Calculated properties

formula, space group, system, method, remark, result, lab value
HfSnSe2Te2, P3m1, -, r2SCAN+rVV10, -, lowest optical phonon frequency at Γ (imaginary shown as negative) 18.75 cm-1, -
Ta2W4Mo, R-3m, "+1.6% uniaxial strain along [0001], other dimensions held", PET-MAD-S 1.6 (machine-learned potential), -, lowest optical phonon frequency at Γ (imaginary shown as negative) 113.1 cm-1, -
AlGa3N3P, Cm, -, PBEsol, -, lowest optical phonon frequency at Γ (imaginary shown as negative) 99.12 cm-1, -
CsRbSn2O3, R-3m, -, r²SCAN, -, lowest optical phonon frequency at Γ (imaginary shown as negative) 49.19 cm-1, -
WAlS4, Cmmm, +1.8% [100]/[001] shear strain, PBEsol, -, lowest optical phonon frequency at Γ (imaginary shown as negative) -137.4 cm-1, -
Ga3B4Sb7, R3m, -, PBEsol, "metallic, and in good metals electrons carry most of the heat; the lattice part leaves out scattering by electrons, so may be too high", lowest optical phonon frequency at Γ (imaginary shown as negative) 30.09 cm-1; lattice thermal conductivity (κ_xx + κ_yy + κ_zz)/3 at 300 K 18.78 W m-1 K-1; κ_L perpendicular to c at 300 K 22.89 W m-1 K-1; lattice contribution to the c-axis thermal conductivity at 300 K 10.57 W m-1 K-1; orientation-averaged phonon thermal conductivity at 300 K for isotopically pure material 19.49 W m-1 K-1, -
Cs3Ag3P2, R-3m, -, PET-OMat-S (machine-learned potential), -, lowest optical phonon frequency at Γ (imaginary shown as negative) 30.08 cm-1, -
4H-SiC, P63mc, -1% biaxial strain in the (10-10) plane, r²SCAN, -, lowest optical phonon frequency at Γ (imaginary shown as negative) 199.4 cm-1; lattice thermal conductivity (κ_xx + κ_yy + κ_zz)/3 at 300 K 450.8 W m-1 K-1; κ_L perpendicular to c at 300 K 479.8 W m-1 K-1; lattice contribution to the c-axis thermal conductivity at 300 K 392.8 W m-1 K-1; orientation-averaged phonon thermal conductivity at 300 K for isotopically pure material 512.4 W m-1 K-1, "SiC (4H, P63mc): thermal conductivity = 4.9 W/(cm K) (very high purity, lightly n-type); unstrained SiC (4H, P63mc): thermal conductivity = 471 W/(m K) (single crystal, in the basal plane, 300 K, semi-insulating), thermal conductivity = 345 W/(m K) (single crystal, along c, 300 K, semi-insulating)"